DFT results

When TaWSn2S8 (P3m1, No. 156) is calculated with r2SCAN meta-GGA, the density of states within about 0.4 eV of the Fermi energy is 0.208 states/eV per atom.
When MnMo7 (P4/mmm) (+1.6% biaxial strain in the (100) plane) is calculated with r2SCAN meta-GGA, the density of states within about 0.2 eV of the Fermi energy is 0.658 states/eV per atom, the DOS spin polarization near EF is 22.48 % and the maximum local spin moment is 3.007 μ_B.
We ran HSE06+D3(BJ) on C46H54Si2 (P-1, No. 2) (remark: doubtful: the cell isn't fully relaxed) and found that its computed electronic band gap is 1.8 eV.
When UAl2 (Fd-3m, No. 227) (+0.8% uniaxial deformation along [001]) is calculated with DFT (PBEsol), the density of states within about 0.2 eV of the Fermi energy is 1.770 states/eV per atom, the DOS spin polarization near EF is 35.58 %, the maximum local spin moment is 1.959 μ_B, the energy difference ΔE with respect to the unstrained lattice is 0.753 meV/atom and the σ_uniaxial (tensile > 0) is 1.553 GPa.
When LiSbO2 (P4/nmm, No. 129) is calculated with HSE06 hybrid DFT, the cell volume per atom is 14 A^3/atom.
We ran N12 on Ca4ZnPb2 (R-3m, No. 166) and found that its G_Hill is 19.83 GPa, its isotropic Young's modulus in the Voigt–Reuss–Hill (VRH) scheme is 48.97 GPa, its single-crystal elastic constant C11 is 58.57 GPa, its single-crystal elastic constant C12 is 18.96 GPa, its single-crystal elastic constant C13 is 15.12 GPa and its single-crystal elastic constant C33 is 61.38 GPa.
When GdNbO4 (C2/c) (+2% uniaxial strain along [010]) is calculated with HSE06 hybrid DFT, the net magnetic moment μ is 1.2 μB per atom.
We ran PBEsol+SOC on Fe3In (P6_3/mmc, No. 194) (two-up, one-down spin sequence) and found that its net magnetic moment μ is 0.3 μB per atom.
We ran HSE06 hybrid DFT on Pt5Ni2 (I4/mmm, No. 139) (+0.5% uniaxial deformation along [110]) (remark: doubtful: the cells may be in different spin or electronic states, so their differences needn't come from the stated change) and found that its density of states within about 0.2 eV of the Fermi energy is 0.549 states/eV per atom, its DOS spin polarization near EF is -46.57 %, its maximum local spin moment is 1.089 μ_B, its energy difference ΔE with respect to the unstrained lattice is -2.608 meV/atom and its σ_uniaxial (tensile > 0) is -1.507 GPa.
When LiLu2NbO6 (P2_1/c, No. 14) (under biaxial strain of +1.6% in the (010) plane) is calculated with WC, the computed minimum direct energy gap is 3.586 eV.
When Sr2ZrHfO6 (Fm-3m, No. 225) (constrained to the Sr2ZrTiO6 lattice) is calculated with r2SCAN+rVV10, the electron effective mass m* is 0.47 m₀.
We ran r2SCAN meta-GGA on In2AsSb (P1, No. 1) and found that its ΔE relative to the Pmc21 configuration is 8.279 meV/atom.
We ran DFT (PBEsol) on TiZrO4 (C2/m, No. 12) (+1.5% uniaxial deformation along [001]) and found that its lowest photon energy hν with α ≥ 10 μm⁻¹ is 3.466 eV, its 589 nm reflectivity is 17.93 %, its refractive index at a wavelength of 589 nm is 2.469, its extinction coefficient at 589 nm is 0.000, its refractive index at a wavelength of 193 nm is 1.977 and its extinction coefficient at 193 nm is 1.165. When TiZrO4 (Pbcn) is measured, the refractive index is 2.2 (film, at 500 nm).
We ran GLLB-SC on ZrGeO4 (I41/a) (-1.5% biaxial strain in the (001) plane) (remark: doubtful) and found that its directionally averaged hole effective mass (harmonic mean) is 1.767 m₀.
We ran r2SCAN+D3(BJ) on C10H10Fe (P2_1/c, No. 14) (3 GPa) and found that its cell volume per atom is 8 A^3/atom.
When Cd3Be3S2Se4 (P3m1) is calculated with HSE06 hybrid DFT, the electron effective mass m* is 0.22 m₀.